Simulation summary

BiMnCsCl6 (#149) by PBEsol → largest on-site spin moment 4.437 μB